## GeN8Si3Sn2 [Pm], uniaxial strain ∥ [001]: -2.4%
DFT-PBE results
remark: doubtful
hole mass (harmonic mean over directions): 1.649 m_e

## GeInO7ScSi [P1], (001) plane strained biaxially by +2.4%, remaining dimensions unchanged
DFT-PBE results
hole mass (harmonic mean over directions): 2.253 m_e

## GaTe, two-dimensional structure
PBEsol+D3 results
hole mass (harmonic mean over directions): 0.322 m_e

## NaNbO2S [P4/mmm], at 10 GPa
optB88-vdW results
remark: doubtful
hole mass (harmonic mean over directions): 0.215 m_e

## AsB3O6 [C2]
GLLB-SC results
remark: doubtful
hole mass (harmonic mean over directions): 4.308 m_e

## LaO7ScSi2 [C2]
DFT-PBEsol results
remark: doubtful
hole mass (harmonic mean over directions): 1.984 m_e

## SnSi2O6 [C2/c]
DFT-PBE results
remark: doubtful
hole mass (harmonic mean over directions): 3.533 m_e

## C3O8Ti [C2]
DFT-PBEsol results
remark: doubtful
hole mass (harmonic mean over directions): 3.221 m_e